We ran PBEsol on erbium bismuth telluride (Er2BiTe) (R-3m, No. 166) (4.5 GPa) (remark: doubtful) and found that its density of states N(E) averaged over approximately E_F ± 0.2 eV is 3.682 states/eV per atom. We ran HSE12 on Sc3Ir2Cu intermetallic (Cmmm, No. 65) and found that its density of states N(E) averaged over approximately E_F ± 0.2 eV is 0.409 states/eV per atom. We ran AM05 on Cu3Sn intermetallic (P63/mmc, No. 194) ([1-100], [11-20] shear strain component = +1.5%) (remark: doubtful) and found that its density of states N(E) averaged over approximately E_F ± 0.2 eV is 0.284 states/eV per atom. When A15 V3Ir (Pm-3n) (+2.25% shear strain between [001] and [110]) is calculated with MS0, the density of states N(E) averaged over approximately E_F ± 0.2 eV is 0.448 states/eV per atom, the strain-induced change in total energy is 1.980 meV per atom and the σ_shear is 2.170 GPa. We ran r2SCAN on AuNi5Sn2 intermetallic (I4/mmm, No. 139) (remark: doubtful: the average over energy may be far from the value at the Fermi level itself, and can even change the other way) and found that its density of states N(E) averaged over approximately E_F ± 0.2 eV is 0.504 states/eV per atom. When Ta3Mo5 intermetallic (P-4m2, No. 115) is calculated with PBEsol, the density of states N(E) averaged over approximately E_F ± 0.2 eV is 0.525 states/eV per atom, the G_VRH is 104.7 GPa, the polycrystalline Young's modulus (Hill) is 276.4 GPa, the single-crystal elastic constant C11 is 385.8 GPa, the single-crystal elastic constant C12 is 216.3 GPa and the single-crystal elastic constant C13 is 165.9 GPa. We ran HSE06 on Zr5Mo2 intermetallic (I4/mmm, No. 139) and found that its density of states N(E) averaged over approximately E_F ± 0.2 eV is 1.077 states/eV per atom. When scandium titanium indium carbide (ScTi2InC) (P4/mmm, No. 123) is calculated with rev-vdW-DF2, the density of states N(E) averaged over approximately E_F ± 0.2 eV is 0.689 states/eV per atom. We ran BLYP on HfAu2 intermetallic (I4/mmm, No. 139) and found that its density of states N(E) averaged over approximately E_F ± 0.2 eV is 0.605 states/eV per atom and its mean magnitude of the group velocity on the Fermi surface is 3.249 10⁵ m/s. We ran mBEEF on HfNbAg (P4/nmm) and found that its density of states N(E) averaged over approximately E_F ± 0.2 eV is 0.781 states/eV per atom. When Ge3Si2C (P3m1) (+1.6% biaxial strain in the (11-20) plane) is calculated with r2SCAN+SOC, the density of states N(E) averaged over approximately E_F ± 0.2 eV is 0.062 states/eV per atom, the strain-induced change in total energy is 6.154 meV per atom and the average in-plane stress (tensile positive) is 3.315 GPa. When Al3PAs2 (I4/mmm, No. 139) is calculated with TM, the density of states N(E) averaged over approximately E_F ± 0.2 eV is 0.369 states/eV per atom. We ran r2SCAN on VC2 (P6/mmm) (on the lattice of VB2) and found that its density of states N(E) averaged over approximately E_F ± 0.2 eV is 0.726 states/eV per atom, its mean magnitude of the group velocity on the Fermi surface is 4.773 10⁵ m/s, its spin polarisation in the vicinity of the Fermi level is 43.58 % and its maximum site-projected spin moment is 0.835 μ_B. We ran LDA (VWN) on Pt3Cu (P63/mmc) and found that its density of states N(E) averaged over approximately E_F ± 0.2 eV is 0.938 states/eV per atom. We ran OFR2 on strontium gallium silicide (SrGaSi) (P-6m2, No. 187) and found that its density of states N(E) averaged over approximately E_F ± 0.2 eV is 0.349 states/eV per atom and its mean magnitude of the group velocity on the Fermi surface is 6.284 10⁵ m/s. When BaPt2Zn2 intermetallic (I4/mmm, No. 139) is calculated with HSE12, the density of states N(E) averaged over approximately E_F ± 0.2 eV is 0.228 states/eV per atom. We ran rVV10 on Mo3STe5 (P3m1, No. 156) and found that its density of states N(E) averaged over approximately E_F ± 0.2 eV is 0.455 states/eV per atom, its G_VRH is 20.78 GPa, its polycrystalline Young's modulus (Hill) is 53.17 GPa, its single-crystal elastic constant C11 is 115.9 GPa, its single-crystal elastic constant C12 is 9.14 GPa and its single-crystal elastic constant C13 is 24.10 GPa. We ran WC on barium zinc silver silicide (BaZn2AgSi) (I4mm, No. 107) (fixed BaMg2AgSi cell) and found that its density of states N(E) averaged over approximately E_F ± 0.2 eV is 0.410 states/eV per atom. When B2 AlIr ((110)-plane biaxial strain: +0.75%) is calculated with M06-SX, the density of states N(E) averaged over approximately E_F ± 0.2 eV is 0.120 states/eV per atom, the strain-induced change in total energy is 1.305 meV per atom and the average in-plane stress (tensile positive) is 3.332 GPa. When tin zinc selenide (SnZnSe2) (P63mc, No. 186) (fixed SnZnS2 cell) is calculated with r2SCAN+rVV10, the density of states N(E) averaged over approximately E_F ± 0.2 eV is 0.040 states/eV per atom. When CaZrBi2 intermetallic (R-3m, No. 166) (-2.4% axial strain in the [1-100] direction) is calculated with PBEsol, the density of states N(E) averaged over approximately E_F ± 0.2 eV is 0.290 states/eV per atom, the mean magnitude of the group velocity on the Fermi surface is 5.753 10⁵ m/s, the strain-induced change in total energy is 2.546 meV per atom and the axial stress under uniaxial loading (tensile positive) is -1.144 GPa. When barium scandium zirconium oxide (Ba2ScZrO6) (Fm-3m, No. 225) is calculated with PBEsol, the density of states N(E) averaged over approximately E_F ± 0.2 eV is 0.728 states/eV per atom, the G_VRH is 77.19 GPa, the polycrystalline Young's modulus (Hill) is 195.9 GPa, the single-crystal elastic constant C11 is 274.8 GPa, the single-crystal elastic constant C12 is 74.74 GPa and the single-crystal elastic constant C44 is 64.84 GPa. When ordered SrSi1.5Ge0.5 (Pmm2, No. 25) is calculated with HSE06, the density of states N(E) averaged over approximately E_F ± 0.2 eV is 0.289 states/eV per atom. We ran MS0 on IrRu2 intermetallic (I4/mmm, No. 139) and found that its density of states N(E) averaged over approximately E_F ± 0.2 eV is 0.891 states/eV per atom and its mean magnitude of the group velocity on the Fermi surface is 6.185 10⁵ m/s. We ran LDA (VWN) on gray As and found that its density of states N(E) averaged over approximately E_F ± 0.2 eV is 0.089 states/eV per atom. When barium copper gallium sulfide (BaCu2GaS4) (I-42m, No. 121) is calculated with optB88-vdW, the density of states N(E) averaged over approximately E_F ± 0.2 eV is 0.480 states/eV per atom. We ran LDA on barium lanthanum silicide (BaLaSi2) (Cmcm, No. 63) and found that its density of states N(E) averaged over approximately E_F ± 0.2 eV is 0.706 states/eV per atom. We ran r2SCAN on VPt2 intermetallic (I4/mmm, No. 139) and found that its density of states N(E) averaged over approximately E_F ± 0.2 eV is 0.592 states/eV per atom and its mean magnitude of the group velocity on the Fermi surface is 3.630 10⁵ m/s. When hafnium zirconium nitride (Hf2Zr2N3) (I4/mmm, No. 139) (fixed Hf2Nb2N3 cell) is calculated with optB86b-vdW, the density of states N(E) averaged over approximately E_F ± 0.2 eV is 0.486 states/eV per atom. When YAu2In (Fm-3m) (on the lattice of ZrAu2In) is calculated with PBEsol, the density of states N(E) averaged over approximately E_F ± 0.2 eV is 0.381 states/eV per atom, the direction-averaged ω_p is 6.388 eV and the orientationally averaged ρλ figure of merit is 11.28 10⁻¹⁶ Ω m². When CoNiCd2 (P4/mmm) is calculated with LDA, the density of states N(E) averaged over approximately E_F ± 0.2 eV is 0.818 states/eV per atom and the mean magnitude of the group velocity on the Fermi surface is 2.489 10⁵ m/s. We ran HSE06 on MoPtNi2 intermetallic (I4/mmm, No. 139) and found that its density of states N(E) averaged over approximately E_F ± 0.2 eV is 0.540 states/eV per atom and its mean magnitude of the group velocity on the Fermi surface is 5.024 10⁵ m/s.